{"compound": "Ba4Ge3S9Cl2", "space_group": "P63", "method": "r2SCAN+rVV10", "E(VB) − E(VB−1) [eV]": 0.00}
{"compound": "Mn2FeNi", "space_group": "P4mm", "method": "DFT (r2SCAN)", "σ_abs/V for a small spherical nanoparticle in water at λ = 400–700 nm [μm²/μm³]": 15, "σ_abs/V for a small spherical nanoparticle in water at λ = 700–1350 nm [μm²/μm³]": 3.8}
{"compound": "NdNiGa4", "space_group": "Cmcm", "method": "DFT (r2SCAN)", "nickel electric field gradient (Vzz) [×10²¹ V/m²]": -1.60, "EFG asymmetry parameter η at the Ni site": 0.13, "magnitude of CQ(Ni) [MHz]": 6.25, "maximum nickel nuclear quadrupole resonance (NQR) frequency [MHz]": 3.13}
{"compound": "YCu4P2", "space_group": "P42/mnm", "method": "DFT (r2SCAN)", "Im ε_inter at ħω = 3 eV": 14, "Im ε_inter at ħω = 5 eV": 7.8}